DFT results

formula, space group, system, method, result, lab value
(011)-oriented YZrPt2 surface, Amm2, -, DFT-r2SCAN, γ_surf 1.50 J/m2, -
AgZn7Al7GeP8S8, R3m, -, r²SCANh, calculated band-gap energy 1.59 eV, -
sodium metastannate (Na2SnO3), C2/c, -, DFT-r2SCAN, magnetization M 0.00 Bohr magnetons per atom, -
Sc2CoGa, Amm2, -, DFT-r2SCAN, E_form -0.40 eV per atom, -
MgPt4Zn11, P4/mmm, -, DFT-r2SCAN, volume per atom 14.1 A^3/atom, -
(100)-oriented Al4BiSb3 surface, P-43m, -, DFT-r2SCAN, r2SCAN-calculated energy of nondissociative adsorption of NH3 -1.35 eV, -
NaMg2InTe4, I-42m, (102) surface, r²SCAN+rVV10, γ_surf 0.41 J/m2, -
NaTaW2N4, R-3m, -, r²SCAN+rVV10, E_form -0.82 eV per atom, -
silicon dioxide (SiO2), P3_121, (10-11) surface, r²SCAN+rVV10, ionization potential 8.35 eV, SiO2 (amorphous): ionisation energy 9.4 eV
(211)-oriented NaLiMgSiTe4 surface, I-4, -, r²SCAN+rVV10, γ_surf 0.43 J/m2, -
Ca2NbO4F, Pnma, -, DFT-HSE06, magnetization M 0.00 Bohr magnetons per atom, -
BaCuB2O5, C2, -, DFT-r2SCAN, E_form -2.41 eV per atom, -